Simulation summary

| compound | space group | functional | remark | result |
|---|---|---|---|---|
| Ag$_3$SbS$_3$ | No. 19 | r2SCAN | - | bulk elastic modulus 30 GPa |
| Pm$_{15}$BiSe$_8$O$_{48}$ | No. 1 | HSE06 | 4f levels left out | theoretical band gap with SOC 4.50 eV |